First-principles data

SrTa₂O₆ (P4/mmm)
functional: DFT (r2SCAN)
electron eff. mass (ab plane): 0.30 m_0
electron effective mass along the c axis: 22 m_0

lukechangite-(Ce) (Na₃Ce₂(CO₃)₄F)
functional: r2SCAN+U
electron eff. mass (ab plane): 40 m_0

KSrGeCl₅ (C2/c)
functional: r2SCAN+rVV10
electron effective mass at 15° from the c axis: 1.1 m_0
electron effective mass along b: 3.3 m_0
electron effective mass at 15° from the normal to the bc plane: 3.5 m_0

C11H11NO4 (P21)
functional: r2SCAN+rVV10
electron effective mass along b: 1.4 m_0
electron effective mass m_e* at 2° from a: 4.3 m_0
electron effective mass m_e* at 2° from the (001) normal: 31 m_0

LiY₅Mo₂O₁₂ (Cm)
functional: r2SCAN+U
electron effective mass m_e* at 4° from a: 8.6 m_0
electron effective mass along b: 20 m_0

Ba5V2O4S8 (Cmce)
functional: DFT (r2SCAN)
effective electron mass in the a direction: 2.6 m_0
electron effective mass along b: 4.2 m_0
electron effective mass along the c axis: 7.7 m_0

C₈H₈O (P2₁/c)
functional: r2SCAN+rVV10
electron effective mass m_e* at 13° from a: 2.4 m_0
electron effective mass along b: 2.4 m_0
electron effective mass m_e* at 13° from the (001) normal: 3.9 m_0

BiCdSe₂Br (C2/m)
functional: r2SCAN+rVV10
electron effective mass along b: 0.17 m_0
electron effective mass m_e* at 6° from the (001) normal: 0.32 m_0
electron effective mass m_e* at 6° from a: 1.7 m_0

BaZnMo₂O₈ (P-3m1)
functional: DFT (r2SCAN)
electron eff. mass (ab plane): 4.0 m_0
electron effective mass along the c axis: 20 m_0

NaCaUCl₆ (P-31c)
functional: r2SCAN+U
electron eff. mass (ab plane): 3.1 m_0
electron effective mass along the c axis: 5.0 m_0

Rb2YScTe4 (P2/m)
functional: r2SCAN+rVV10
electron effective mass along b: 0.50 m_0
electron effective mass m_e* at 7° from a: 0.72 m_0
electron effective mass m_e* at 7° from the (001) normal: 1.1 m_0

C₁₄H₁₁Cl₃N₄O₂ (P-1)
functional: r2SCAN+rVV10
conduction-band effective mass at 16° from [10−1]: 10 m_0
conduction-band effective mass at 19° to the b direction: 12 m_0
conduction-band effective mass at 5° from [1−11]: 21 m_0